compound; space group; system; theory; lattice thermal conductivity within one 100 nm grain (a) [W/(m K)]; lattice thermal conductivity within one 100 nm grain (b) [W/(m K)]; lattice thermal conductivity within one 100 nm grain (c) [W/(m K)]
BiCuO3; P21/c; at a temperature of 300 K; r2SCAN; 2.4; 3.2; 1.2